Calculated properties

DFT-r2SCAN gives C₁₀F₄N₄S₄ (space group P2₁/c, no. 14) (same cell size and shape as C₁₀H₄N₄S₄) (remark: doubtful) a hole conductivity effective mass (directional harmonic mean) of 2.756 m_e.
DFT-r2SCAN predicts that Cs2RuF6 (space group P-3m1) (remark: without LO-TO splitting) has a highest Γ-point phonon frequency of 583 cm⁻¹.
DFT (LDA) gives As₄Ba₃Cu₂Mg₂ (space group P3̄m1, no. 164) a median photon energy of the optical transitions of 2.695 eV.
DFT-PBEsol gives BiLaO₃ (space group P3̄m1, no. 164) (same cell size and shape as YBiO₃) a hole conductivity effective mass (directional harmonic mean) of 2.559 m_e.
DFT (LDA) gives F₆NiTa (space group P4/mmm, no. 123) (P4/mmm configuration, 67% heteroatomic pairs) a net spin moment of 0.21 Bohr magnetons per atom.
HLE16 gives Al₂BaO₆Pb (space group R3̄, no. 148) an effective mass of electrons of 0.81 m_e.
DFT (LDA) gives C12H16Cl2AuN4O8 (space group P-1) a near-Fermi-level density of states (DOS, window half-width ≈ 0.4 eV) of 0.066 states/eV per atom.
DFT-r2SCAN gives Ag₆Ta₇ (space group R3̄m, no. 166) a V/N of 17.6 Å³ per atom.
TM gives MgPSe3 (space group R-3) (remark: doubtful: it includes the strain energy of another functional's geometry) a formation enthalpy of -0.64 eV atom⁻¹.
DFT-r2SCAN predicts that Ni6SiSb (space group P4/mmm) has a formation enthalpy of -0.26 eV atom⁻¹.
PET-MAD-S 1.6 (machine-learned potential) predicts that Al₃Ga₂P₈Sc₃ (space group Cmm2, no. 35) has a V/N of 22.6 Å³ per atom.
PET-OMAD-S (machine-learned potential) gives ZnS (space group P63mc) (-1.2% uniaxial strain along [11-20]) an energy difference ΔE with respect to the unstrained lattice of 0.816 meV/atom and a uniaxial stress (tension positive) of -1.165 GPa.
PBEsol0 gives Sr3GeO (space group Pnma) (+2.4% uniaxial strain along [010]) (remark: doubtful: the k-mesh, or the interpolation on it, may be too coarse) a theoretical energy band gap of 1.35 eV.
DFT-HSE06 gives CsLiO8BrCl (space group R3m) a theoretical minimum vertical band gap of 4.766 eV and a median photon energy of the optical transitions of 13.62 eV.
DFT (LDA) gives InSb₂Zn₂ (space group Fmm2, no. 42) a near-Fermi-level density of states (DOS, window half-width ≈ 0.2 eV) of 0.328 states/eV per atom.
DFT-PBEsol predicts that LaHg2Zn (space group Fm-3m) has a formation enthalpy of -0.42 eV atom⁻¹.
DFT-r2SCAN predicts that Ge₅NiPt₄Ti₅ (space group R3m, no. 160) (at 1.5 GPa) has a ΔV/V0 of -0.888 %.
DFT-r2SCAN gives Mg₅PbSe₄Te₂ (space group P3m1, no. 156) a hole conductivity effective mass (directional harmonic mean) of 0.554 m_e.
DFT-r2SCAN predicts that OV₂Zn (space group Cmcm, no. 63) has a theoretical energy band gap of 0.00 eV.
rVV10 gives Br₁₂OsS₂ (space group C2/m, no. 12) a unit-cell parameter a of 14.08 Å, a b lattice parameter of 11.32 Å, a lattice constant c of 6.254 Å, a mass per unit volume of 4.272 g/cm³, a mean nearest-neighbour distance of 2.397 Å and a lattice parameter β (conventional cell) of 108.9 °.
DFT-r2SCAN predicts that CaMn₂Rb₂Te₄ (space group C2/m, no. 12) has a theoretical minimum vertical band gap of 2.138 eV.
DFT (LDA) gives Cr₃P₄ (space group Immm, no. 71) a theoretical energy band gap of 0.00 eV.
DFT (LDA) gives UAg2Ge2 (space group I4/mmm) a net spin moment of 0.52 Bohr magnetons per atom.
DFT-PBEsol gives MgOPPr (space group R3̄m, no. 166) a theoretical energy band gap of 0.00 eV.